Relaxed structures from a DFT study of In on Hf's site near the interface of amorphous HfO2 on amorphous In2O3

They can include metastable forms and reference structures, such as a clean host or a free molecule. Learned potentials proposed many of the starting structures, and made any amorphous part.

A periodic cell (Hf79In105O316, charge -1), relaxed in HSE06:
500
Lattice="11 11 0 -11 11 0 0 0 26.2338" pbc="T T T"
O -0.123 9.487 0.033
O -0.126 20.486 0.027
Hf -3.284 8.11 0.241
Hf 7.717 8.11 0.24
O -1.484 7.157 0.3
O -5.211 9.451 0.291
O 5.793 9.457 0.29
Hf -5.46 16.514 0.34
O -1.481 18.154 0.296
O -0.012 4.529 0.409
Hf -5.435 5.506 0.354
O -0.002 15.535 0.399
O 3.846 6.463 0.537
O 3.868 17.452 0.533
In 1.775 5.672 0.608
In -1.166 11.224 0.638
In 9.831 11.221 0.634
O -9.954 11.842 0.573
O 1.049 11.844 0.578
In 1.792 16.671 0.573
O -3.263 11.835 0.744
O 7.738 11.836 0.74
O 2.71 3.663 0.999
O 2.715 14.664 0.997
O -8.259 9.696 1.103
O 2.747 9.7 1.111
In 0.759 2.887 1.423
In -6.763 8.305 1.382
In 4.245 8.308 1.396
In -5.27 11.344 1.399
In 5.731 11.345 1.399
In 0.761 13.895 1.425
O -4.493 7.124 1.631
O 6.483 7.141 1.628
O -7.216 12.278 1.609
O 3.786 12.28 1.612
O -2.355 9.319 1.697
O 8.645 9.315 1.698
O -1.1 1.948 1.914
In -0.283 8.316 1.914
O -1.097 12.953 1.916
In -0.275 19.311 1.911
In -3.054 13.85 2.035
In 7.947 13.854 2.042
O 1.491 7.224 2.088
O -5.433 15.62 2.113
O 5.579 15.611 2.127
O 1.497 18.209 2.07
In -8.893 11.154 2.451
In 2.109 11.154 2.458
O -4.882 13.025 2.625
O 6.121 13.021 2.627
In -6.8 14.079 2.697
In 4.205 14.075 2.7
O 1.012 4.743 2.897
O -2.7 15.726 2.946
O 1.004 15.728 2.898
O -2.696 4.725 2.965
O 0.218 10.149 3.078
O 0.223 21.142 3.075
O -5.348 10.216 3.246
O 5.643 10.216 3.249
O 1.355 1.947 3.294
O 1.354 12.945 3.295
In -4.407 5.904 3.437
O -6.808 7.594 3.362
O 4.19 7.594 3.375
In -3.519 9.215 3.363
In 7.472 9.216 3.36
In -4.413 16.904 3.427
In -0.832 5.317 3.628
In -0.838 16.311 3.614
O -0.932 18.414 3.747
In 2.355 6.457 3.799
O -0.943 7.421 3.752
In 2.356 17.455 3.785
In -0.719 1.452 3.941
In -0.718 12.451 3.944
O -2.749 13.039 4.108
O 8.25 13.036 4.113
O 3.488 4.523 4.169
O 3.492 15.522 4.163
O -3.796 7.566 4.465
O 7.211 7.561 4.454
O -8.327 10.573 4.503
O 2.666 10.574 4.517
In -4.656 11.972 4.565
In 6.342 11.976 4.57
O -6.639 13.035 4.642
O 4.36 13.03 4.647
In 1.58 3.61 4.66
In 1.586 14.605 4.655
O -0.558 3.422 4.773
O -0.555 14.421 4.793
In -6.783 9.07 4.854
In 4.208 9.072 4.864
O -3.089 10.466 4.942
O 7.897 10.464 4.943
In 0.792 9.588 5.043
In 0.799 20.595 5.045
O 2.23 8.044 5.302
O 2.236 19.046 5.29
O -4.571 5.013 5.409
O -4.574 16.011 5.399
In -2.68 3.565 5.572
O 1.279 5.581 5.574
In -2.025 7.498 5.637
In -2.69 14.566 5.566
O 1.288 16.582 5.562
In -2.021 18.497 5.632
O -0.299 0.462 5.689
O -1.757 5.472 5.683
O -0.295 11.46 5.693
O -1.767 16.468 5.661
In -6.201 14.743 5.806
In 4.8 14.742 5.805
O -5.905 10.709 6.135
In -7.787 11.888 6.116
In 3.207 11.887 6.136
O 5.078 10.709 6.158
O -4.312 13.392 6.221
O 6.687 13.394 6.225
O 1.822 2.534 6.419
O 1.819 13.532 6.415
O -0.642 19.889 6.449
O -0.638 8.882 6.455
O -6.351 7.938 6.619
O 4.638 7.944 6.629
In -1.996 10.529 6.667
In 8.992 10.536 6.665
In -0.226 4.938 7.037
In 2.62 6.725 6.996
In -0.227 15.924 6.994
In 2.621 17.725 6.979
In -4.975 6.344 7.149
In 6.022 6.352 7.139
O 4.189 5.226 7.213
O 7.609 7.837 7.165
O -3.391 7.853 7.175
O 4.181 16.229 7.206
O -1.355 3.103 7.429
O -6.784 13.359 7.446
O 4.211 13.374 7.449
O -1.357 14.105 7.446
In 0.343 1.564 7.535
In 0.34 12.568 7.534
O -9.104 10.89 7.573
O 1.891 10.907 7.615
In -5.25 9.325 7.865
In 5.712 9.356 7.885
In -4.999 12.358 7.854
In 5.994 12.375 7.868
O -3.585 10.759 8.047
O 7.395 10.766 8.042
O 1.588 5.01 8.142
O 1.566 15.994 8.13
O -0.906 6.422 8.34
O -0.92 17.416 8.291
O -0.862 11.085 8.392
O 10.129 11.087 8.385
O 1.665 18.668 8.536
In 2.968 3.589 8.552
O -3.707 5.135 8.593
O 1.68 7.675 8.561
In 0.396 9.267 8.6
In 2.971 14.606 8.557
O -3.73 16.125 8.602
In 0.373 20.262 8.577
O -6.271 10.929 8.948
O 4.686 10.974 8.982
In -2.712 7.156 9.078
O -5.048 7.634 9.089
O 5.947 7.658 9.077
In -2.717 18.146 9.062
O 1.538 2.126 9.359
In -2.28 3.477 9.355
O 1.506 13.163 9.36
In -2.293 14.485 9.361
In -8.309 11.301 9.553
In 2.659 11.349 9.613
O -4.372 13.345 9.588
O 6.606 13.382 9.589
In 0.721 6.036 9.74
O -1.414 8.847 9.689
In 0.69 17.047 9.693
O -1.432 19.851 9.677
O -0.504 4.299 9.953
In -2.353 10.775 9.996
In 8.624 10.79 10.005
O -0.553 15.353 10.013
O 4.046 4.149 10.183
O 4.06 15.226 10.156
In -4.967 15.436 10.173
In 6.051 15.475 10.166
O -9.593 9.928 10.379
O 1.39 9.955 10.432
O -1.695 1.787 10.61
O -1.675 12.786 10.629
O 6.67 10.028 10.748
O -4.28 9.949 10.758
In -5.349 11.736 10.815
In 5.583 11.823 10.838
In 0.4 2.874 11.114
In -5.312 7.98 11.148
In 5.662 7.964 11.119
In 0.361 13.878 11.098
O -3.054 18.261 11.137
O -3.057 7.285 11.163
O 3.568 7.389 11.243
O -3.165 4.237 11.298
O -7.423 7.422 11.264
O -7.317 11.989 11.277
O 3.617 12.166 11.316
O -3.182 15.221 11.312
O 0.468 7.161 11.446
O 0.453 18.137 11.421
O 1.661 4.767 11.525
O 1.677 15.729 11.536
O -5.251 5.888 11.711
O 5.732 5.864 11.696
In -1.299 8.251 11.815
In -1.317 19.256 11.794
In 1.984 19.586 11.845
In 2.017 8.578 11.87
In 3.654 5.384 11.974
In 3.668 16.41 11.952
O -1.955 10.262 12.069
O 9.001 10.254 12.07
In -2.727 13.555 12.44
In 8.297 13.561 12.422
O -4.242 12.118 12.474
O 6.73 12.186 12.474
In -3.313 5.85 12.715
O 0.976 12.587 12.717
In -3.356 16.868 12.716
O 1.117 1.725 12.762
O -0.775 3.671 12.847
In -7.826 13.084 12.947
O -0.759 14.664 12.877
In 0.217 16.494 12.92
In 0.241 5.508 12.987
O 5.915 8.623 13.075
In 3.06 13.222 13.05
O -6.553 14.631 13.086
O 4.447 14.706 13.11
O -5.185 8.688 13.159
In 7.117 10.258 13.175
O 0.182 9.049 13.304
In -3.781 10.22 13.254
In -0.478 10.999 13.307
O 0.194 19.992 13.284
O -1.493 6.763 13.383
O -1.511 17.768 13.383
O -7.906 9.071 13.529
O 3.134 9.168 13.484
In 10.2 10.766 13.685
O -1.718 12.547 14.01
O 9.278 12.576 14.015
O 3.98 5.97 14.139
O -3.829 14.416 14.165
O 7.2 14.42 14.175
O 1.619 14.902 14.225
O 3.976 17.085 14.153
O 1.477 4.098 14.299
Hf 0.163 2.654 14.541
O -4.25 5.967 14.552
In 4.566 8.072 14.638
O 8.809 9.358 14.629
O -7.317 11.954 14.593
O 3.685 12.029 14.613
Hf 0.129 13.65 14.608
O -4.266 16.949 14.57
O 0.81 6.542 14.734
Hf -6.507 8.084 14.697
O -2.286 9.264 14.697
O 0.766 17.379 14.74
In -8.771 10.415 14.799
In 2.289 10.433 14.824
Hf -5.635 15.304 14.785
Hf 5.425 15.292 14.799
O 0.519 0.539 15.127
Hf -0.534 8.057 15.135
O 6.886 11.331 15.143
O 0.539 11.561 15.117
Hf -0.559 18.938 15.132
O -4.099 11.336 15.157
Hf 2.43 5.548 15.526
Hf 2.445 16.478 15.515
Hf -3.069 13.19 15.611
Hf 7.951 13.18 15.633
O -1.312 3.589 15.657
O 1.202 8.892 15.743
O -1.324 14.615 15.659
O 1.165 19.825 15.709
O -4.868 8.375 15.814
O 6.336 8.475 15.782
O 3.572 3.852 15.922
O 3.611 14.855 15.938
O -7.179 9.738 16.082
O 3.799 9.853 16.229
Hf -6.075 11.601 16.204
Hf 4.915 11.611 16.229
O -1.76 6.513 16.26
O 3.361 7.208 16.332
O -5.111 13.571 16.276
O 5.918 13.607 16.282
O -1.816 17.493 16.256
O 3.308 18.186 16.307
Hf -3.838 6.826 16.418
Hf -3.888 17.811 16.43
Hf 8.026 9.996 16.48
Hf -2.903 10.066 16.497
O 0.921 2.445 16.574
O -1.848 11.821 16.59
O 9.151 11.754 16.566
O 0.9 13.454 16.612
O -5.276 5.348 16.681
O -5.316 16.329 16.696
O -0.956 9.355 16.917
O -1.036 20.21 16.868
Hf -1.595 4.722 17.267
Hf -1.627 15.715 17.293
Hf 0.096 0.807 17.396
O 1.756 5.068 17.385
Hf 2.328 8.57 17.364
Hf 0.098 11.773 17.403
O 1.754 16.061 17.372
Hf 2.255 19.533 17.365
O -2.95 3.219 17.483
O -4.751 10.688 17.477
O 6.264 10.724 17.503
O -2.977 14.214 17.47
Hf 2.572 3.14 17.629
O -7.35 12.145 17.627
O -3.185 8.362 17.742
O 3.669 12.213 17.672
Hf 2.58 14.126 17.66
O 7.779 8.329 17.819
O -9.535 10.411 17.885
O 1.492 10.423 17.947
Hf -4.775 14.966 17.993
Hf 6.25 14.986 17.992
O 0.688 7.498 18.134
O 0.657 18.479 18.134
O -3.351 5.609 18.237
O -3.372 16.587 18.252
O -6.606 14.415 18.562
O 4.403 14.49 18.569
O -0.383 4.448 18.776
Hf -1.04 8.602 18.828
O 8.491 10.346 18.818
O -2.512 10.357 18.829
O -0.392 15.444 18.782
Hf -1.109 19.59 18.813
O 1.495 1.682 18.942
O -0.92 1.552 19.039
O -0.912 12.54 19.046
O 1.5 12.689 18.964
Hf -4.418 9.651 19.119
Hf 6.57 9.661 19.14
O -7.839 9.047 19.179
O 3.175 9.043 19.228
Hf 1.215 5.832 19.349
O -5.163 7.826 19.384
O 5.818 7.837 19.425
Hf -8.086 11.149 19.366
Hf 2.919 11.156 19.387
Hf 1.206 16.823 19.359
O 2.131 3.89 19.638
O 3.147 6.26 19.603
O 2.133 14.898 19.646
O 3.134 17.289 19.584
O -1.958 7.196 19.91
O -6.035 10.691 19.918
O 4.97 10.721 19.928
O -1.948 18.154 19.916
Hf 0.243 2.93 20.129
Hf 0.24 13.922 20.134
O -4.876 15.443 20.084
O 6.157 15.445 20.093
Hf -3.853 6.382 20.215
Hf -3.865 17.377 20.215
O -0.5 9.886 20.274
O -0.511 20.872 20.257
Hf -2.044 11.566 20.437
Hf 8.96 11.564 20.431
Hf -6.979 7.685 20.507
Hf 4.014 7.666 20.533
Hf -6.913 14.648 20.526
Hf 4.1 14.66 20.535
O 0.483 7.419 20.643
O -3.785 12.769 20.619
O 7.223 12.772 20.623
O 0.492 18.4 20.655
O -7.33 12.676 20.786
O 3.669 12.696 20.804
O -3.809 10.213 21.066
O 7.199 10.22 21.066
O 0.284 4.897 21.179
O -9.076 10.732 21.214
O 1.931 10.736 21.234
O 0.278 15.888 21.187
O -1.393 2.443 21.347
O -2.565 5.118 21.298
O -1.396 13.441 21.348
O -2.589 16.111 21.308
O -5.528 6.646 21.503
O 5.471 6.622 21.524
Hf -5.368 11.744 21.531
Hf 5.637 11.759 21.545
Hf 0.835 20.076 21.732
Hf -1.096 6.516 21.843
Hf 0.847 9.079 21.75
Hf -3.571 14.467 21.848
Hf 7.444 14.476 21.839
Hf -1.101 17.504 21.844
O 1.105 2.454 21.992
O 3.2 4.689 21.99
O -3.198 7.559 22.023
O 1.101 13.452 22.001
O 3.202 15.698 21.992
O -3.204 18.563 22.017
O 2.776 19.062 22.046
O 2.772 8.055 22.071
O -5.629 13.826 22.147
O 5.382 13.835 22.153
O -1.671 11.087 22.389
O 9.336 11.085 22.382
O -0.989 8.493 22.658
O -6.735 10.917 22.742
O 4.27 10.922 22.748
O -0.993 19.487 22.653
Hf -8.511 12.054 22.811
Hf 2.492 12.059 22.82
Hf -2.956 9.53 22.896
Hf 8.045 9.527 22.896
Hf 1.324 4.431 23.006
Hf 1.324 15.426 23.012
O -4.549 4.774 23.199
O 0.677 6.445 23.181
O -4.551 15.758 23.215
O 0.669 17.438 23.19
Hf -0.756 1.752 23.281
Hf -0.757 12.751 23.283
Hf -4.551 6.796 23.377
Hf 6.461 6.785 23.382
O -4.212 11.289 23.533
O 6.793 11.288 23.535
O -2.782 13.734 23.511
O 8.219 13.744 23.513
O -4.852 8.823 23.64
O 6.15 8.816 23.644
Hf -6.57 15.379 23.632
Hf 4.434 15.386 23.635
O -10.162 11.572 23.823
O 0.839 11.571 23.831
O -7.987 13.796 23.826
O 3.012 13.806 23.83
O 1.135 20.009 23.833
O -1.733 6.233 23.929
O 1.136 9.007 23.852
O -1.747 17.233 23.926
O -0.229 3.616 23.997
O 4.55 6.419 23.995
Hf 2.602 7.286 24.032
O -0.233 14.617 23.999
O 4.538 17.427 23.966
Hf 2.6 18.294 24.008
O 2.499 5.199 24.496
Hf -5.977 10.289 24.55
O 2.498 16.206 24.503
Hf 5.025 10.285 24.553
Hf -0.537 7.843 24.706
Hf -0.536 18.841 24.7
O -2.43 8.973 24.811
O 8.57 8.972 24.81
O -7.504 8.912 24.918
O 3.496 8.915 24.927
O -7.847 11.431 24.879
O 3.156 11.436 24.882
O -1.62 12.085 25.024
O 9.38 12.088 25.021
Hf -3.545 12.726 25.105
Hf 7.455 12.73 25.104
In -1.574 4.676 25.31
In -1.576 15.68 25.314
O -4.127 6.551 25.41
O -4.12 17.543 25.419
Hf -9.238 10.113 25.535
Hf 1.764 10.121 25.544
O -6.021 14.885 25.531
O 4.989 14.889 25.529
O 1.246 7.297 25.613
O -5.501 12.11 25.597
O 5.5 12.114 25.596
O 1.256 18.317 25.605
In -7.437 13.237 25.888
In 3.569 13.241 25.89
O -3.118 3.542 26.185
O -3.112 14.534 26.179
